Formula & Symmetry & System & Method & Calculated band gap [eV] \\
\hline
Cd3Mg2Cu2As4 & P-3m1 & - & hybrid DFT (HSE06) & 0.0 \\
MgGd3O & R-3m & - & hybrid DFT (HSE06) & 0.0 \\
Nb3VO10 & P1 & +0.8% biaxial strain in the (001) plane & hybrid DFT (HSE06) & 3.4 \\
Li$_{2}$BaCrO$_{4}$ & I$\bar{4}$2m & parallel spins & hybrid DFT (HSE06) & 3.4 \\
ordered Ga$_{0.8}$Al$_{0.2}$P & I$\bar{4}$m2 & external pressure of 6 GPa & DFT (LDA) & 1.3 \\
Na$_{2}$TiN$_{2}$ & P$\bar{3}$m1 & - & GAM & 0.0 \\
Ba2SeH2 & I4/mmm & +1.6% uniaxial strain along [100] & hybrid DFT (HSE06) & 2.9 \\
Zr$_{3}$Ru$_{3}$Si$_{2}$Ge & P$\bar{6}$2m & ordered P$\bar{6}$2m structure with 50% unlike-atom pairs & hybrid DFT (HSE06) & 0.0 \\
NaScS$_{2}$ & R$\bar{3}$m & uniaxial [11$\bar{2}$0] strain of -1.5% & hybrid DFT (HSE06) & 2.6 \\
YWN$_{3}$ & C2/c & external pressure of 2.5 GPa & TASK & 3.2 \\
Ru3CuPtNi7 & Pmmm & - & hybrid DFT (HSE06) & 0.0 \\
LaYAl$_{2}$O$_{6}$ & P4/mmm & - & mBEEF & 3.9 \\